Task: estimate the HSE06, of the electrons alone, at long wavelengths result for ClO₂PbSb (Cmcm).
Answer: refractive index anisotropy (Δn) 0.105 and index of refraction 2.220
Experiment gives it a refractive index of 2.35 (nadorite, single crystal, at 671 nm, lithium light).

Q: What does HSE06, of the electrons alone, at long wavelengths give for Pb2TeO5 (C2/c)?
A: The refractive index anisotropy (Δn) is 0.080 and the index of refraction is 2.218.

Task: estimate the r2SCAN, of the electrons alone, at long wavelengths result for TlAuCl₄ (thallium tetrachloroaurate) (C2/m).
Answer: refractive index anisotropy (Δn) 0.410 and index of refraction 2.012

Q: What does r2SCAN, of the electrons alone, at long wavelengths give for B2SO6 (C2)?
A: The refractive index anisotropy (Δn) is 0.067 and the index of refraction is 1.575.

Task: estimate the r2SCAN, of the electrons alone, at long wavelengths result for Cl₂O₁₁Te₆ (P2₁).
Answer: refractive index anisotropy (Δn) 0.188 and index of refraction 2.144

Task: estimate the r2SCAN, of the electrons alone, at long wavelengths result for NaSe₄Tl₃ (P4/mcc).
Answer: refractive index anisotropy (Δn) 0.482 and index of refraction 3.070

Task: estimate the r2SCAN, of the electrons alone result for BiBr₆Cs₂Na (I4/m).
Answer: refractive index anisotropy (Δn) 0.007 and index of refraction 1.834

Q: What does r2SCAN, of the electrons alone give for CdCl2 (R-3m)?
A: The refractive index anisotropy (Δn) is 0.146 and the index of refraction is 1.810.
Experimentally, CdCl2 (R-3m) has a refractive index of 1.85 (at 589 nm, middle principal value).

Task: estimate the r2SCAN, of the electrons alone, at long wavelengths result for ZnCl2 (R3).
Answer: refractive index anisotropy (Δn) 0.005 and index of refraction 1.634
In experiments on ZnCl2 (uniaxial), the refractive index is 1.687 (at 589 nm, single value).

Task: estimate the r2SCAN, of the electrons alone, at long wavelengths result for Nb₂O₇Te (C2).
Answer: refractive index anisotropy (Δn) 0.138 and index of refraction 2.290

Q: What does r2SCAN, of the electrons alone, at long wavelengths give for AgBi₂BrS₃ (P2₁/m)?
A: The refractive index anisotropy (Δn) is 0.696 and the index of refraction is 3.160.

Task: estimate the r2SCAN, of the electrons alone result for BeThN2 (I-42d).
Answer: refractive index anisotropy (Δn) 0.138 and index of refraction 3.029

Task: estimate the r2SCAN, of the electrons alone, at long wavelengths result for Bi₂Ge₂S₅ (P3̄m1).
Answer: refractive index anisotropy (Δn) 1.024 and index of refraction 4.095

Task: estimate the r2SCAN, of the electrons alone, at long wavelengths result for As₄CdSi₂Zn (I4̄).
Answer: refractive index anisotropy (Δn) 0.015 and index of refraction 3.350

Q: What does r2SCAN, of the electrons alone, at long wavelengths give for rhombohedral CsGeCl3 (R3m)?
A: The refractive index anisotropy (Δn) is 0.048 and the index of refraction is 1.978.

Task: estimate the r2SCAN, of the electrons alone result for Ti(CN2)2 (Pbcn).
Answer: refractive index anisotropy (Δn) 1.170 and index of refraction 2.651

Task: estimate the r2SCAN, of the electrons alone, at long wavelengths result for NaBeF₃ (sodium trifluoroberyllate) (Cc).
Answer: refractive index anisotropy (Δn) 0.011 and index of refraction 1.293

Task: estimate the HSE06, of the electrons alone, at long wavelengths result for AuO₂Rb (Cmcm).
Answer: refractive index anisotropy (Δn) 0.633 and index of refraction 1.769

Task: estimate the r2SCAN, of the electrons alone, at long wavelengths result for MoO3·H2O (P21/c).
Answer: refractive index anisotropy (Δn) 0.475 and index of refraction 2.105

Q: What does r2SCAN, of the electrons alone give for Rb2ZrF6 (P-3m1)?
A: The refractive index anisotropy (Δn) is 0.020 and the index of refraction is 1.482.

Task: estimate the r2SCAN, of the electrons alone, at long wavelengths result for Cu₃Na₃P₂ (R3̄m).
Answer: refractive index anisotropy (Δn) 1.227 and index of refraction 3.507

Task: estimate the HSE06, of the electrons alone, at long wavelengths result for In2SiF6 (Fm-3m).
Answer: refractive index anisotropy (Δn) 0.000 and index of refraction 1.610

Task: estimate the r2SCAN, of the electrons alone, at long wavelengths result for Zn₂P₂S₆ (zinc phosphorus trisulfide) (C2/m).
Answer: refractive index anisotropy (Δn) 0.554 and index of refraction 2.460

Task: estimate the HSE06, of the electrons alone, at long wavelengths result for As₂GeK₂O₆ (R3̄m).
Answer: refractive index anisotropy (Δn) 0.245 and index of refraction 1.810

Task: estimate the r2SCAN, of the electrons alone, at long wavelengths result for K4HfTe3Br2 (Cmcm).
Answer: refractive index anisotropy (Δn) 0.956 and index of refraction 2.303

Task: estimate the r2SCAN, of the electrons alone, at long wavelengths result for ThNF (thorium nitride fluoride) (R3̄m).
Answer: refractive index anisotropy (Δn) 0.268 and index of refraction 2.220

Task: estimate the r2SCAN, of the electrons alone, at long wavelengths result for P₄PdS₅ (Cm).
Answer: refractive index anisotropy (Δn) 0.307 and index of refraction 2.634

Task: estimate the r2SCAN, of the electrons alone, at long wavelengths result for BaN₂Zr (P4/nmm).
Answer: refractive index anisotropy (Δn) 0.052 and index of refraction 2.609

Task: estimate the r2SCAN, of the electrons alone, at long wavelengths result for LiSCN (lithium thiocyanate) (Pnma).
Answer: refractive index anisotropy (Δn) 0.335 and index of refraction 1.820

Q: What does r2SCAN, of the electrons alone, at long wavelengths give for HfRaS₃ (Pnma)?
A: The refractive index anisotropy (Δn) is 0.226 and the index of refraction is 2.494.

Q: What does r2SCAN, of the electrons alone, at long wavelengths give for Be₃F₁₀K₂Li₂ (P2/c)?
A: The refractive index anisotropy (Δn) is 0.007 and the index of refraction is 1.350.

Task: estimate the r2SCAN, of the electrons alone, at long wavelengths result for CdSb2S4 (R-3m).
Answer: refractive index anisotropy (Δn) 0.840 and index of refraction 3.517